Relaxed structures from a DFT study of these cases:
- N on C's site with added H near the interface of SiO2 on the polar faces of 4H-SiC
- N on C's site near the interface of SiO2 on the polar faces of 4H-SiC

They can include metastable forms and reference structures, such as a clean host or a free molecule. Learned potentials proposed many of the starting structures, and made any amorphous part.

A periodic cell (C90H9NO63Si120, charge +2), relaxed in r2SCAN:
283
Lattice="11.0972 0 0 -0.4268 11.089 0 -0.8096 0.6209 25.9901" pbc="T T T"
C 4.061 4.637 0.499
C 4.93 1.637 0.642
C 3.171 7.627 0.621
C 7.96 1.042 0.729
C 0.971 5.304 0.719
C 6.159 6.865 0.694
C 8.277 9.028 0.696
C 10.85 0.114 0.756
C 1.885 2.385 0.753
C 10.012 3.052 0.78
C 7.033 3.892 0.772
C 9.184 6.068 0.809
C 0.183 8.291 0.798
C 5.303 9.818 0.778
C 2.317 10.562 0.751
Si 3.626 2.902 1.218
Si 2.755 5.855 1.153
Si 6.594 2.177 1.334
Si 5.738 5.133 1.279
Si 7.854 7.323 1.339
Si 4.878 8.086 1.318
Si 1.897 8.82 1.328
Si 7.034 10.323 1.254
Si 4.032 11.045 1.347
Si 1.458 0.663 1.364
Si 0.604 3.581 1.369
Si 8.738 4.318 1.378
Si -0.225 6.587 1.423
Si 9.982 9.502 1.363
Si 9.633 1.366 1.482
C 2.751 5.844 3.122
C 6.594 2.154 3.232
C 3.62 2.901 3.159
C 5.729 5.114 3.191
C 7.876 7.321 3.231
C 4.879 8.074 3.213
C 1.906 8.807 3.228
C 7.034 10.313 3.187
C 4.035 11.039 3.237
C 1.468 0.671 3.255
C 9.6 1.39 3.327
C 0.619 3.611 3.259
C 8.735 4.358 3.26
C -0.221 6.574 3.284
C 10 9.523 3.254
Si 6.173 0.431 3.843
Si 3.184 1.182 3.837
Si 5.31 3.39 3.826
Si 2.341 4.127 3.805
Si 7.438 5.597 3.841
Si 4.449 6.343 3.808
Si 1.497 7.072 3.834
Si 6.593 8.573 3.821
Si 3.608 9.309 3.847
Si 0.209 1.898 3.905
Si 8.297 2.635 3.877
Si 10.445 4.846 3.878
Si 9.582 7.807 3.875
Si 0.618 10.028 3.863
Si 8.726 10.752 3.884
C 5.313 3.385 5.744
C 2.344 4.126 5.736
C 7.443 5.6 5.745
C 4.455 6.347 5.727
C 1.494 7.072 5.742
C 6.591 8.569 5.734
C 6.173 0.421 5.751
C 3.184 1.176 5.757
C 0.198 1.901 5.792
C 8.294 2.635 5.774
C 10.442 4.852 5.769
C 9.586 7.811 5.77
C 3.609 9.308 5.758
C 0.622 10.031 5.772
C 8.725 10.758 5.779
Si 5.732 5.118 6.348
Si 1.478 0.672 6.38
Si 9.577 1.398 6.374
Si 6.583 2.142 6.362
Si 3.615 2.896 6.366
Si 0.637 3.633 6.368
Si 8.727 4.366 6.364
Si 2.764 5.845 6.367
Si -0.216 6.581 6.359
Si 7.866 7.332 6.352
Si 4.888 8.07 6.356
Si 1.907 8.794 6.364
Si 10.011 9.534 6.388
Si 7.017 10.279 6.382
Si 4.042 11.032 6.36
C 5.729 5.12 8.247
C -0.211 6.587 8.25
C 7.865 7.34 8.241
C 1.48 0.676 8.293
C 9.574 1.4 8.263
C 6.576 2.132 8.279
C 3.618 2.888 8.303
C 0.643 3.634 8.261
C 8.729 4.364 8.257
C 2.761 5.841 8.281
C 4.889 8.071 8.268
C 1.912 8.793 8.271
C 10.014 9.543 8.291
C 7.015 10.285 8.291
C 4.044 11.032 8.294
Si 10.036 3.115 8.85
Si 6.993 3.872 8.835
Si 9.162 6.123 8.826
Si 2.339 10.519 8.838
Si 7.875 0.919 8.91
Si 4.882 1.658 8.889
Si 1.905 2.411 8.903
Si 4.041 4.619 8.911
Si 1.053 5.354 8.906
Si 6.17 6.841 8.886
Si 3.197 7.561 8.901
Si 0.199 8.303 8.893
Si 8.298 9.051 8.901
Si 5.315 9.785 8.913
Si -0.67 11.277 8.898
C 10.05 3.104 10.722
C 6.964 3.846 10.695
C 9.158 6.129 10.683
C 7.85 0.933 10.832
C 1.929 2.452 10.825
C 4.056 4.593 10.829
C 1.053 5.359 10.828
C 6.171 6.846 10.792
C 3.222 7.532 10.821
C 0.206 8.309 10.802
C 8.291 9.061 10.806
C 5.281 9.816 10.832
C 2.342 10.501 10.754
C -0.673 11.3 10.813
N 4.857 1.645 10.882
H 1.248 10.34 10.867
Si 8.728 4.364 11.115
Si 5.776 5.112 11.409
Si -0.266 6.566 11.415
Si 7.884 7.31 11.406
Si 10.003 9.55 11.422
Si 1.378 0.849 11.486
Si 9.562 1.451 11.479
Si 6.622 2.183 11.472
Si 3.597 2.932 11.526
Si 0.587 3.662 11.477
Si 2.769 5.823 11.474
Si 4.91 8.063 11.485
Si 1.928 8.673 11.461
Si 7.015 10.288 11.463
Si 4.018 10.998 11.526
C 8.73 4.349 12.84
C 1.473 0.698 13.289
C 5.813 5.094 13.282
C -0.29 6.544 13.317
C 7.899 7.282 13.301
C 1.883 8.802 13.306
C 10.013 9.571 13.283
C 7.013 10.29 13.346
C 6.596 2.183 13.377
C 0.558 3.638 13.425
C 2.783 5.864 13.376
C 4.919 8.066 13.422
C 4.007 11.003 13.402
C 9.573 1.464 13.453
C 3.588 2.924 13.458
Si 7.631 5.452 13.821
Si 8.347 2.895 13.905
Si 10.183 4.806 13.877
Si 1.414 7.07 13.928
Si 9.59 7.825 13.879
Si 0.609 10.051 13.904
Si 6.17 0.437 13.991
Si 3.16 1.168 13.995
Si 0.208 1.898 14.038
Si 5.347 3.433 13.986
Si 4.556 6.308 13.953
Si 6.663 8.534 13.994
Si 8.722 10.786 13.963
Si 2.237 4.211 14.07
Si 3.558 9.213 14.064
C 8.703 4.417 15.17
H 1.256 7.166 15.371
O 9.537 7.963 15.503
O 0.679 10.232 15.537
O 6.029 0.455 15.591
O 2.955 1.044 15.612
O 5.505 3.634 15.607
O 4.802 6.171 15.571
O 6.989 8.574 15.618
O 8.73 10.528 15.586
O 0.436 1.676 15.677
O 1.988 4.482 15.675
O 3.32 8.955 15.667
Si 8.484 9.019 16.174
Si 1.531 0.556 16.261
H 8.68 4.451 16.256
Si 5.185 4.922 16.555
Si 2.389 5.137 17.128
O 2.437 6.754 17.088
Si 3.075 8.25 17.143
Si 6.217 0.752 17.17
H 10.426 1.829 17.17
O 7.452 1.781 17.307
O 3.871 4.57 17.417
O 6.276 5.287 17.674
O 8.758 8.969 17.731
O 4.881 1.457 17.763
O 4.543 8.176 17.789
O 1.224 11.509 17.849
O 6.079 10.396 17.852
O 10.005 1.525 17.983
O 2.081 9.115 18.073
O 1.487 4.581 18.34
Si 8.592 2.157 18.402
O 8.711 3.78 18.511
Si 5.578 9.066 18.648
O 8.947 6.484 18.698
Si 8.39 7.986 18.967
Si 1.469 10.324 18.971
O 6.776 8.064 19.051
Si 4.551 2.218 19.168
O 2.989 2.608 19.277
Si 5.888 5.041 19.281
O 5.491 3.485 19.417
Si 8.708 5.08 19.489
O 0.046 10.015 19.65
Si 1.876 3.701 19.672
H 4.833 5.936 19.743
O 8.127 1.452 19.781
O 4.841 9.563 19.977
O 0.525 2.988 20.206
O 7.237 5.235 20.151
O 2.495 10.665 20.191
O 4.956 1.165 20.312
O 9.041 8.584 20.3
O 9.814 4.871 20.636
Si 4.051 10.764 20.692
Si 10.082 9.699 20.832
O 2.43 4.658 20.882
Si 8.653 1.172 21.283
Si -0.519 3.602 21.302
O 9.242 10.996 21.309
O 9.506 2.485 21.724
O 1.05 6.71 21.752
O -0.227 9.043 22.084
O 7.342 0.932 22.219
Si 1.645 5.258 22.179
O 4.52 10.655 22.236
O 0.406 4.225 22.501
Si 0.194 7.648 22.757
Si 5.619 11.52 23.076
O 9.964 6.806 23.2
O 2.529 5.523 23.51
O 5.215 1.567 23.836
O 8.828 4.468 24.097
O 1.14 7.921 24.052
O 4.109 3.705 24.22
O 9.766 2.038 24.312
O 5.086 5.99 24.311
O 3.939 8.184 24.265
O 6.684 8.246 24.274
O 2.393 10.122 24.331
O 8.71 10.377 24.329
O 6.158 10.655 24.319
O -0.002 11.237 24.328
O 2.614 1.593 24.365
Si 9.59 5.884 24.464
Si 3.681 5.182 24.597
Si 4.07 2.209 24.742
Si 5.325 7.516 24.81
Si 2.443 8.565 24.756
Si 7.319 9.67 24.828
Si 1.499 11.322 24.892
Si 9.632 11.63 24.875
Si 8.796 3.127 25.035
O 7.445 2.144 25.324
O -0.095 5.662 25.283
O 8.553 6.773 25.354
H 0.994 3.017 25.648
H 6.255 4.501 25.667
H -0.645 8.864 25.692
H 4.46 10.449 25.675

A periodic cell (C90H9NO63Si120, charge +2), relaxed in r2SCAN:
283
Lattice="11.0972 0 0 -0.4268 11.089 0 -0.8096 0.6209 25.9901" pbc="T T T"
C 4.062 4.629 0.495
C 4.93 1.629 0.634
C 3.171 7.62 0.614
C 7.961 1.034 0.723
C 1.885 2.376 0.746
C 0.97 5.295 0.712
C 6.158 6.859 0.687
C 8.277 9.021 0.69
C 2.317 10.555 0.744
C 10.85 0.106 0.751
C 10.012 3.043 0.773
C 7.033 3.883 0.765
C 9.183 6.06 0.802
C 0.183 8.284 0.792
C 5.303 9.811 0.771
Si 2.753 5.848 1.143
Si 3.626 2.893 1.209
Si 7.034 10.315 1.248
Si 6.595 2.167 1.324
Si 5.739 5.125 1.269
Si 7.854 7.317 1.331
Si 4.877 8.081 1.31
Si 1.897 8.814 1.321
Si 4.032 11.037 1.339
Si 1.457 0.654 1.357
Si 0.603 3.573 1.36
Si 8.739 4.309 1.369
Si -0.226 6.58 1.415
Si 9.982 9.494 1.358
Si 9.634 1.358 1.477
C 2.749 5.839 3.114
C 1.467 0.663 3.249
C 6.596 2.144 3.223
C 3.619 2.891 3.151
C 5.732 5.107 3.182
C 7.877 7.316 3.223
C 4.879 8.07 3.205
C 1.905 8.802 3.221
C 10.001 9.516 3.25
C 7.034 10.306 3.182
C 4.035 11.03 3.23
C 9.601 1.382 3.322
C 0.618 3.603 3.251
C 8.738 4.349 3.252
C -0.222 6.566 3.277
Si 6.171 0.422 3.839
Si 3.182 1.169 3.827
Si 5.313 3.38 3.808
Si 2.339 4.119 3.789
Si 7.446 5.591 3.824
Si 4.45 6.34 3.79
Si 1.494 7.071 3.823
Si 6.593 8.567 3.816
Si 3.606 9.303 3.845
Si 0.209 1.89 3.902
Si 8.299 2.626 3.871
Si 10.447 4.838 3.872
Si 9.583 7.8 3.87
Si 0.618 10.021 3.862
Si 8.726 10.745 3.881
C 6.169 0.412 5.749
C 3.18 1.158 5.747
C 5.316 3.376 5.727
C 2.343 4.12 5.722
C 7.458 5.595 5.728
C 4.457 6.343 5.71
C 1.486 7.078 5.733
C 6.59 8.561 5.729
C 0.2 1.893 5.79
C 8.296 2.627 5.768
C 10.447 4.844 5.765
C 9.587 7.804 5.764
C 3.607 9.302 5.758
C 0.621 10.025 5.77
C 8.724 10.75 5.773
Si 3.611 2.871 6.319
Si 5.753 5.115 6.289
Si 2.752 5.854 6.319
Si 7.87 7.329 6.348
Si 1.475 0.662 6.39
Si 9.578 1.389 6.375
Si 6.587 2.129 6.357
Si 0.637 3.622 6.369
Si 8.734 4.355 6.358
Si -0.219 6.575 6.36
Si 4.887 8.068 6.354
Si 1.906 8.798 6.379
Si 10.01 9.528 6.388
Si 7.018 10.273 6.382
Si 4.039 11.023 6.374
C 8.734 4.354 8.25
C 5.768 5.124 8.21
C -0.207 6.578 8.25
C 7.866 7.332 8.235
C 1.48 0.669 8.294
C 9.575 1.389 8.259
C 6.577 2.123 8.272
C 3.621 2.871 8.275
C 0.649 3.625 8.265
C 2.757 5.85 8.251
C 4.884 8.066 8.266
C 1.908 8.792 8.285
C 10.012 9.533 8.283
C 7.013 10.277 8.286
C 4.032 11.028 8.306
Si 4.072 4.624 8.56
Si 7.009 3.85 8.83
Si 9.164 6.114 8.829
Si 7.878 0.907 8.914
Si 4.89 1.647 8.905
Si 1.898 2.393 8.925
Si 10.039 3.101 8.854
Si 1.046 5.343 8.916
Si 6.172 6.854 8.883
Si 3.192 7.571 8.924
Si 0.194 8.3 8.906
Si 8.298 9.046 8.903
Si 5.313 9.784 8.921
Si 2.322 10.518 8.918
Si -0.67 11.262 8.911
H 3.404 4.457 10.112
C 10.05 3.09 10.721
C 6.953 3.838 10.685
C 9.152 6.115 10.681
C 7.848 0.923 10.831
C 1.925 2.395 10.846
C 1.054 5.342 10.841
C 6.152 6.831 10.783
C 3.185 7.555 10.843
C 0.186 8.296 10.801
C 8.283 9.043 10.803
C 5.299 9.799 10.831
C 2.326 10.534 10.812
C -0.684 11.272 10.808
N 4.867 1.65 10.888
C 3.992 4.575 11.038
Si 8.729 4.352 11.114
Si 1.45 0.662 11.436
Si 5.785 5.107 11.406
Si -0.271 6.562 11.42
Si 7.875 7.299 11.404
Si 1.882 8.796 11.445
Si 10 9.539 11.415
Si 9.576 1.425 11.475
Si 6.617 2.169 11.473
Si 0.597 3.621 11.486
Si 4.89 8.061 11.488
Si 7.015 10.274 11.462
Si 4.005 10.965 11.504
Si 3.562 2.844 11.62
Si 2.707 5.888 11.579
C 8.716 4.333 12.837
C 1.46 0.67 13.287
C 5.786 5.075 13.277
C -0.305 6.531 13.321
C 7.879 7.265 13.297
C 1.859 8.796 13.316
C 9.997 9.553 13.281
C 7.007 10.277 13.343
C 9.567 1.448 13.449
C 6.588 2.17 13.377
C 0.549 3.621 13.432
C 4.906 8.054 13.421
C 4.009 10.986 13.399
C 3.571 2.887 13.52
C 2.751 5.875 13.453
Si 7.617 5.435 13.819
Si 8.341 2.875 13.901
Si 10.172 4.791 13.875
Si 9.572 7.813 13.875
Si 0.592 10.04 13.917
Si 6.158 0.418 13.988
Si 3.14 1.116 14.014
Si 0.21 1.866 14.026
Si 5.339 3.41 14.002
Si 4.545 6.305 13.972
Si 1.378 7.09 13.967
Si 6.65 8.525 13.992
Si 8.714 10.771 13.959
Si 2.213 4.193 14.104
Si 3.538 9.205 14.058
C 8.688 4.4 15.165
H 1.176 7.196 15.406
O 9.513 7.944 15.5
O 6.033 0.447 15.592
O 2.945 0.976 15.631
O 5.519 3.629 15.617
O 4.825 6.166 15.582
O 6.973 8.565 15.616
O 0.635 10.205 15.557
O 8.717 10.517 15.584
O 0.431 1.659 15.675
O 1.959 4.455 15.707
O 3.314 8.938 15.664
Si 8.47 9.008 16.17
Si 1.506 0.526 16.269
H 8.663 4.436 16.251
Si 5.192 4.913 16.566
Si 2.386 5.126 17.142
O 2.44 6.74 17.085
Si 3.072 8.239 17.139
Si 6.216 0.743 17.169
H 10.416 1.808 17.154
O 7.45 1.774 17.308
O 3.871 4.559 17.416
O 6.277 5.276 17.69
O 8.746 8.958 17.729
O 4.881 1.451 17.763
O 4.539 8.167 17.787
O 6.075 10.389 17.858
O 1.204 11.495 17.86
O 10.005 1.52 17.978
O 2.079 9.102 18.075
Si 8.592 2.15 18.399
O 1.492 4.582 18.366
O 8.713 3.774 18.51
Si 5.572 9.056 18.648
O 8.943 6.476 18.702
Si 8.382 7.976 18.966
Si 1.462 10.309 18.973
O 6.769 8.052 19.053
Si 4.551 2.206 19.169
O 2.989 2.595 19.283
Si 5.889 5.029 19.295
O 5.489 3.473 19.428
Si 8.708 5.07 19.491
Si 1.879 3.688 19.685
O 0.042 9.992 19.653
O 8.128 1.449 19.78
H 4.834 5.923 19.759
O 4.835 9.547 19.979
O 0.529 2.973 20.219
O 7.24 5.219 20.162
O 2.489 10.651 20.194
O 4.955 1.149 20.311
O 9.029 8.576 20.302
O 9.819 4.862 20.635
Si 4.045 10.75 20.69
Si 10.074 9.688 20.831
O 2.435 4.639 20.901
Si 8.652 1.165 21.28
Si -0.52 3.593 21.305
O 9.241 10.989 21.308
O 9.502 2.477 21.728
O 1.05 6.7 21.752
O -0.236 9.034 22.087
O 7.34 0.922 22.216
Si 1.641 5.248 22.184
O 4.515 10.643 22.236
O 0.4 4.219 22.508
Si 0.191 7.639 22.753
Si 5.616 11.51 23.069
O 9.961 6.796 23.194
O 2.522 5.519 23.518
O 5.215 1.56 23.83
O 1.135 7.915 24.049
O 8.823 4.459 24.093
O 4.108 3.698 24.215
O 9.768 2.03 24.309
O 5.086 5.983 24.307
O 3.937 8.176 24.259
O 6.684 8.238 24.268
O 2.394 10.115 24.325
O 8.709 10.37 24.323
O 6.156 10.648 24.315
O -0.002 11.228 24.323
O 2.612 1.586 24.359
Si 9.587 5.874 24.457
Si 3.68 5.175 24.593
Si 4.069 2.201 24.734
Si 2.442 8.557 24.748
Si 5.324 7.509 24.802
Si 7.318 9.664 24.821
Si 1.498 11.315 24.885
Si 9.632 11.621 24.869
Si 8.796 3.118 25.028
O 7.446 2.134 25.318
O -0.097 5.651 25.277
O 8.553 6.765 25.348
H 0.993 3.008 25.64
H 6.256 4.492 25.659
H -0.646 8.858 25.686
H 4.462 10.443 25.668

A periodic cell (C90H9NO63Si120, charge +1, net moment 1 μB), relaxed in r2SCAN:
283
Lattice="11.0972 0 0 -0.4268 11.089 0 -0.8096 0.6209 25.9901" pbc="T T T"
C 4.072 4.618 0.508
C 4.939 1.619 0.643
C 3.18 7.607 0.622
C 7.971 1.024 0.727
C 0.981 5.285 0.722
C 6.168 6.845 0.693
C 8.286 9.009 0.692
C 10.861 0.094 0.754
C 1.896 2.366 0.755
C 10.025 3.034 0.779
C 7.043 3.873 0.771
C 9.193 6.05 0.808
C 0.193 8.271 0.795
C 5.313 9.799 0.775
C 2.326 10.542 0.751
Si 3.636 2.882 1.228
Si 2.763 5.836 1.163
Si 6.606 2.158 1.335
Si 5.749 5.113 1.286
Si 7.863 7.304 1.341
Si 4.887 8.067 1.321
Si 1.905 8.8 1.331
Si 7.044 10.303 1.255
Si 1.469 0.643 1.368
Si 0.616 3.563 1.375
Si 8.749 4.301 1.379
Si -0.215 6.568 1.427
Si 9.993 9.482 1.364
Si 4.042 11.025 1.35
Si 9.645 1.347 1.482
C 2.76 5.824 3.126
C 6.606 2.134 3.228
C 3.63 2.88 3.162
C 5.739 5.093 3.192
C 7.886 7.301 3.228
C 4.889 8.052 3.209
C 1.914 8.786 3.225
C 7.046 10.293 3.181
C 4.045 11.017 3.235
C 1.48 0.651 3.255
C 9.615 1.37 3.321
C 0.631 3.593 3.261
C 8.747 4.34 3.256
C -0.211 6.554 3.285
C 10.011 9.503 3.251
Si 6.184 0.409 3.842
Si 3.195 1.161 3.846
Si 5.32 3.368 3.833
Si 2.353 4.106 3.819
Si 7.448 5.576 3.845
Si 4.458 6.322 3.814
Si 1.507 7.054 3.843
Si 6.602 8.552 3.823
Si 3.616 9.285 3.848
Si 0.222 1.879 3.91
Si 8.313 2.615 3.873
Si 10.456 4.827 3.884
Si 9.592 7.787 3.878
Si 0.629 10.009 3.869
Si 8.738 10.733 3.884
C 6.184 0.396 5.74
C 5.326 3.36 5.745
C 2.359 4.102 5.747
C 7.45 5.577 5.744
C 4.462 6.321 5.726
C 1.502 7.055 5.747
C 6.599 8.546 5.729
C 3.617 9.278 5.748
C 3.198 1.153 5.76
C 0.215 1.882 5.791
C 8.316 2.616 5.758
C 10.454 4.833 5.77
C 9.594 7.791 5.766
C 0.633 10.015 5.772
C 8.736 10.739 5.771
Si 6.61 2.118 6.347
Si 1.493 0.655 6.397
Si 9.595 1.378 6.374
Si 3.631 2.868 6.391
Si 0.65 3.612 6.381
Si 8.738 4.346 6.364
Si 5.737 5.093 6.356
Si 2.772 5.827 6.381
Si -0.208 6.564 6.367
Si 7.873 7.31 6.355
Si 4.895 8.044 6.358
Si 1.916 8.78 6.38
Si 10.021 9.516 6.39
Si 7.029 10.257 6.379
Si 4.05 10.995 6.358
C 6.62 2.104 8.237
C 8.736 4.344 8.25
C -0.209 6.573 8.249
C 7.867 7.317 8.236
C 1.493 0.665 8.298
C 9.598 1.379 8.253
C 3.649 2.847 8.34
C 0.656 3.617 8.268
C 5.727 5.092 8.251
C 2.764 5.824 8.288
C 4.894 8.037 8.261
C 1.915 8.787 8.279
C 10.021 9.525 8.281
C 7.03 10.26 8.28
C 4.053 10.979 8.262
Si 4.95 1.581 8.838
Si 6.996 3.842 8.826
Si 9.166 6.104 8.826
Si 7.909 0.891 8.9
Si 1.917 2.394 8.942
Si 10.044 3.097 8.851
Si 4.034 4.597 8.936
Si 1.052 5.341 8.916
Si 6.172 6.811 8.888
Si 3.193 7.556 8.917
Si 0.204 8.293 8.9
Si 8.31 9.027 8.9
Si 5.332 9.745 8.904
Si 2.341 10.514 8.901
Si -0.649 11.254 8.908
N 5.158 1.375 10.695
C 10.016 3.096 10.716
C 6.942 3.812 10.685
C 9.149 6.112 10.679
C 7.925 0.889 10.82
C 1.03 5.356 10.833
C 6.166 6.804 10.79
C 3.184 7.596 10.829
C 0.197 8.304 10.796
C 8.306 9.029 10.8
C 5.34 9.731 10.817
C 2.357 10.56 10.796
C -0.648 11.27 10.804
C 1.839 2.433 10.855
C 4.004 4.674 10.851
H 4.437 2.075 11.087
Si 8.704 4.351 11.107
Si 1.476 0.686 11.43
Si 6.7 2.124 11.438
Si 5.753 5.082 11.411
Si -0.274 6.572 11.413
Si 7.876 7.29 11.399
Si 1.893 8.822 11.428
Si 10.016 9.543 11.408
Si 7.042 10.253 11.448
Si 9.612 1.415 11.464
Si 0.541 3.651 11.483
Si 2.723 5.9 11.487
Si 4.906 8.029 11.473
Si 4.064 10.897 11.464
Si 3.272 3.216 11.742
C 8.704 4.349 12.832
C 1.462 0.694 13.281
C 6.572 2.173 13.348
C 5.785 5.088 13.282
C -0.308 6.548 13.317
C 7.881 7.275 13.297
C 1.863 8.825 13.3
C 10.002 9.567 13.277
C 7.011 10.281 13.335
C 9.567 1.458 13.444
C 0.52 3.647 13.437
C 2.747 5.893 13.4
C 4.905 8.064 13.414
C 4.018 11.016 13.365
C 3.506 2.985 13.609
Si 7.605 5.446 13.816
Si 8.331 2.888 13.887
Si 10.155 4.809 13.874
Si 4.527 6.314 13.948
Si 1.39 7.111 13.929
Si 9.573 7.827 13.869
Si 0.597 10.061 13.907
Si 8.716 10.782 13.949
Si 6.161 0.431 13.969
Si 3.139 1.158 13.984
Si 0.206 1.89 14.019
Si 5.323 3.431 13.988
Si 6.648 8.531 13.983
Si 3.542 9.228 14.037
Si 2.164 4.257 14.139
C 8.675 4.412 15.16
H 1.223 7.218 15.373
O 9.515 7.958 15.497
O 6.037 0.465 15.579
O 2.961 0.981 15.608
O 5.535 3.633 15.611
O 4.781 6.169 15.568
O 6.971 8.576 15.612
O 0.638 10.223 15.552
O 8.716 10.531 15.578
O 0.442 1.681 15.67
O 1.837 4.573 15.726
O 3.322 8.973 15.652
Si 1.521 0.546 16.249
H 8.649 4.443 16.247
Si 8.468 9.021 16.158
Si 5.162 4.916 16.54
H 10.409 1.807 17.13
O 2.442 6.789 17.117
Si 3.083 8.281 17.126
Si 6.212 0.765 17.152
Si 2.354 5.178 17.15
O 7.441 1.799 17.311
O 3.828 4.551 17.37
O 6.236 5.3 17.673
O 8.744 8.973 17.721
O 1.634 0.438 17.847
O 4.874 1.464 17.755
O 4.552 8.201 17.773
O 6.084 10.419 17.854
O 10.003 1.545 17.966
O 2.102 9.148 18.071
Si 8.59 2.166 18.394
O 1.492 4.639 18.402
O 8.701 3.789 18.52
Si 5.577 9.088 18.64
O 8.934 6.492 18.705
Si 8.381 7.997 18.958
Si 1.469 10.347 18.962
O 6.769 8.083 19.06
Si 4.539 2.225 19.155
O 2.975 2.612 19.276
Si 5.864 5.055 19.276
O 5.467 3.499 19.412
Si 8.689 5.088 19.495
O 0.052 10.018 19.649
Si 1.877 3.712 19.693
H 4.807 5.945 19.746
O 8.14 1.456 19.778
O 4.832 9.58 19.968
O 7.213 5.245 20.147
O 0.518 3.004 20.218
O 2.487 10.689 20.193
O 4.953 1.181 20.307
O 9.04 8.594 20.291
O 9.789 4.878 20.65
Si 4.045 10.78 20.684
Si 10.086 9.7 20.827
O 2.446 4.632 20.927
Si 8.658 1.172 21.28
Si -0.532 3.613 21.309
O 9.252 10.999 21.311
O 9.501 2.488 21.731
O 1.059 6.7 21.76
O -0.227 9.033 22.078
O 7.345 0.927 22.213
Si 1.646 5.249 22.202
O 4.517 10.665 22.229
O 0.391 4.231 22.514
Si 0.197 7.642 22.757
Si 5.624 11.514 23.073
O 9.969 6.797 23.202
O 2.52 5.516 23.538
O 5.229 1.56 23.844
O 8.841 4.451 24.097
O 1.141 7.919 24.051
O 4.102 3.689 24.218
O 9.782 2.021 24.312
O 5.088 5.971 24.311
O 3.945 8.165 24.264
O 6.688 8.228 24.272
O 2.407 10.105 24.333
O 8.716 10.363 24.325
O 6.166 10.635 24.304
O 0.009 11.215 24.326
O 2.623 1.572 24.364
Si 9.6 5.869 24.465
Si 3.683 5.165 24.611
Si 4.075 2.194 24.747
Si 5.331 7.496 24.812
Si 2.451 8.548 24.759
Si 7.325 9.653 24.826
Si 1.508 11.303 24.896
Si 9.643 11.611 24.876
Si 8.812 3.11 25.037
O 7.461 2.125 25.32
O -0.084 5.651 25.282
O 8.56 6.755 25.352
H 1.006 2.999 25.65
H 6.265 4.484 25.666
H -0.636 8.843 25.69
H 4.469 10.43 25.673
